{"formula": "2H-molybdenum disulfide", "case": "Re-on-Mo substitution, 1 out of 8", "xc": "SevenNet-l3i5 (machine-learned potential)", "remark": "doubtful: it includes the strain energy of another functional's geometry", "energy of substitution [eV]": 1.4}
{"formula": "lead zirconium titanium oxide (Pb3ZrTi2O9)", "sg": "P4mm, No. 99", "case": "Bi-on-Pb substitution (site 3 of 3), 1 out of 6", "xc": "PET-OMat-S (machine-learned potential)", "energy of substitution [eV]": 1.0}
{"formula": "gallium aluminum oxide (Ga3AlO6)", "sg": "R3, No. 146", "case": "Ge-on-Al substitution, 1 out of 4", "xc": "PBEsol", "energy of substitution [eV]": 5.5}
{"formula": "TaVC2", "sg": "R-3m", "case": "W substituting for Ta, 1 in 7", "xc": "r2SCAN", "energy of substitution [eV]": 1.7}
{"formula": "Ti3Ta3Al2C4", "sg": "P3m1", "case": "Hf substituting for Ti (site 3 of 3), 1 in 12", "xc": "r2SCAN", "energy of substitution [eV]": 0.2}
{"formula": "gallium aluminum nitride (Ga3AlN4)", "sg": "P3m1, No. 156", "case": "Ge-on-N substitution (site 3 of 4), 1 out of 16", "xc": "r2SCAN", "remark": "doubtful: it includes the strain energy of another functional's geometry", "energy of substitution [eV]": 6.0}
{"formula": "fluorite-type titanium hydride", "case": "F-on-H substitution, 1 out of 16", "xc": "r2SCAN", "energy of substitution [eV]": -2.4}
{"formula": "yttrium scandium aluminum nitride (YSc3AlN5)", "sg": "Cm, No. 8", "case": "C-on-N substitution (next to 4 Sc and 2 Y), 1 out of 15", "xc": "r2SCAN", "energy of substitution [eV]": 4.3}
{"formula": "Al8As7Sb", "sg": "C2, No. 5", "case": "Zn-on-Al substitution (site 2 of 4), 1 out of 16", "xc": "PBEsol", "energy of substitution [eV]": 1.1}
{"formula": "Ge5Si3", "sg": "R3m, No. 160", "case": "P-on-Si substitution (site 1 of 3), 1 out of 12", "xc": "PET-OMat-S (machine-learned potential)", "energy of substitution [eV]": 0.2}
{"formula": "Remeika phase Sn13Rh4Ca3", "case": "Al-on-Sn substitution (12-fold site), 1 out of 26", "xc": "PBEsol", "remark": "doubtful: it includes the strain energy of another functional's geometry", "energy of substitution [eV]": 0.4}
{"formula": "Si4Ge3Sn", "sg": "P3m1, No. 156", "case": "Pb-on-Sn substitution, 1 out of 4", "xc": "PBEsol", "energy of substitution [eV]": 0.8}
{"formula": "titanium molybdenum sulfide (TiMoS4)", "sg": "P-6m2, No. 187", "case": "Se-on-S substitution (next to 3 Ti), 1 out of 16", "xc": "PBE+D3(BJ)", "energy of substitution [eV]": 0.5}
{"formula": "indium gallium scandium antimonide (InGaScSb3)", "sg": "I4mm, No. 107", "case": "Hg-on-In substitution, 1 out of 5", "xc": "r2SCAN+rVV10", "energy of substitution [eV]": 0.6}
{"formula": "LiInAsCl", "sg": "R3m", "case": "I substituting for Cl, 1 in 7", "xc": "MACE-MPA-0+D3(BJ) (machine-learned potential)", "energy of substitution [eV]": 0.7}
{"formula": "NbAl5", "sg": "C2/c", "case": "Zn substituting for Al (next to 10 Al and 2 Nb), 1 in 30", "xc": "PBE", "remark": "doubtful: it includes the strain energy of another functional's geometry", "energy of substitution [eV]": 0.5}